With GGA-PBE, we obtain for MnCo3PbGa3 (R3) a largest atomic spin magnetic moment of 3.440 μB.